Task: estimate the DFT (PBEsol) result for the (001) surface of B19 MoIr (Pmma) (19.2 Å film).
Answer: work function 5.10 eV

Task: estimate the DFT (r2SCAN) result for the (0 1 0) TaW surface (Cmme, orthorhombic) (d_slab = 6.9 Å).
Answer: work function 4.88 eV

Q: What does r2SCAN+rVV10 give for the (0 0 1) MoPt2 surface (Immm, orthorhombic) (d_slab = 8.3 Å)?
A: The work function is 5.55 eV.

Q: What does DFT (r2SCAN) give for a (110) thin film of tin selenide (approximately 11 Å thick) (remark: doubtful: the k-mesh, or the interpolation on it, may be too coarse)?
A: The work function is 4.08 eV.

Task: estimate the DFT (LDA) result for a (100) thin film of ReCoB (~8 Å thick, outermost Co replaced by Pt).
Answer: work function 5.56 eV

Task: estimate the DFT (PBEsol) result for the (0 0 1) cobalt monoboride surface (Pnma, orthorhombic) (d_slab = 7.8 Å).
Answer: work function 5.16 eV

Task: estimate the DFT (PBEsol) result for the (0 0 1) C49 hafnium digermanide surface (d_slab = 9.4 Å).
Answer: work function 4.26 eV

Q: What does DFT (PBEsol) give for the (1 1 0) tin monophosphide surface (I4mm, tetragonal) (d_slab = 13.5 Å)?
A: The work function is 4.31 eV.

Q: What does DFT (LDA) give for the (0 0 1) Si2C3 surface (C2/m, monoclinic) (d_slab = 16.9 Å)?
A: The work function is 5.45 eV.

Q: What does DFT (PBE) give for the (0001) Mn3Ir surface (P63/mmc, hexagonal) (d_slab = 6.1 Å) (remark: doubtful)?
A: The work function is 5.00 eV.

Task: estimate the DFT (PBEsol) result for the (110) surface of rock-salt TiN (Fm-3m) (9.0 Å film).
Answer: work function 3.15 eV
In experiments on TiN (Fm-3m), the work function is 4.5 eV.

Task: estimate the LAK result for a two-dimensional (2D) nanosheet of AsGaSe2Te (Cm, monoclinic) (2-layer) (remark: doubtful).
Answer: work function 5.45 eV

Task: estimate the DFT (PBEsol) result for the (11-20) AuAlTe2 surface (R3m, rhombohedral) (d_slab = 6.7 Å).
Answer: work function 4.81 eV

Q: What does vdW-DF give for the (10-10) surface of HfTi2N3 (P-3m1) (10.6 Å film)?
A: The work function is 3.78 eV.

Task: estimate the DFT (LDA) result for the (10-10) TiNb2CN2 surface (P-3m1, trigonal) (d_slab = 5.4 Å).
Answer: work function 3.97 eV

Task: estimate the DFT (PBE) result for the (0 1 0) W3Ge2Si4 surface (Fmm2, orthorhombic) (d_slab = 20.6 Å).
Answer: work function 4.29 eV